Calculated properties

When WNbGeSi$_{3}$ [#38] is calculated with PET-OMAD-S (machine-learned potential), the lowest zone-centre optic mode frequency (negative when imaginary) is 154.3 cm^-1.
We ran LDA on InS [C2/m] (+1% biaxial strain in the (010) plane) and found that its lowest zone-centre optic mode frequency (negative when imaginary) is 54.83 cm^-1.